Computed values

When Hf2FeIr (P4/mmm, tetragonal) is calculated with DFT-r2SCAN, the ratio of bulk to shear moduli (K/G) is 2.58.

When Ti2VIn (P4/mmm, tetragonal) is calculated with DFT-r2SCAN, the ratio of bulk to shear moduli (K/G) is 1.93, the speed of sound (transverse waves) is 3.06 km s⁻¹, the v_m is 3.41 km s⁻¹ and the characteristic Debye temperature Θ is 391 K.

We ran r2SCAN+U on TbVO3 (P21/c, monoclinic) and found that its ratio of bulk to shear moduli (K/G) is 2.13, its speed of longitudinal sound waves is 6.58 km s⁻¹, its speed of sound (transverse waves) is 3.54 km s⁻¹, its v_m is 3.95 km s⁻¹, its characteristic Debye temperature Θ is 524 K and its κ_L,min is 1.5 W/m-K.

When YHfSn (P4/nmm, tetragonal) is calculated with DFT-r2SCAN (remark: metallic, and in good metals electrons carry most of the heat), the ratio of bulk to shear moduli (K/G) is 1.94, the speed of longitudinal sound waves is 4.09 km s⁻¹, the speed of sound (transverse waves) is 2.26 km s⁻¹, the v_m is 2.52 km s⁻¹, the characteristic Debye temperature Θ is 254 K and the κ_L,min is 0.55 W/m-K.

We ran DFT-r2SCAN on NiRh2IrAl4 (R-3m) and found that its ratio of bulk to shear moduli (K/G) is 2.21.

We ran DFT-r2SCAN on V3CrMn (Cmcm, orthorhombic) and found that its ratio of bulk to shear moduli (K/G) is 1.92.